Calculated properties

crystal, case, functional, remark, electric quadrupole coupling constant C_Q of the O-17 nucleus [MHz]
amorphous InGaZnO4 of low density (4.75 g/cm³), "O atom (bonded to 2 In and 1 Zn; 3.94 Å from the defect) at an O vacancy holding one H (charge -1; as H on metal; the missing O was bonded to 2 In, 1 Ga and 1 Zn; nearest metals Zn at 2.1 Å, Ga at 2.2 Å, In at 2.6 Å, Ga at 3.2 Å and In at 3.2 Å)", HSE06 on r²SCAN geometries, "such values missed their lab check; a learned potential made the glass; it may ionize in a larger cell; metals trap two of the electrons, and in HSE06 such forms are almost never as stable as charge +1; includes a lasting rearrangement of the glass", 5.07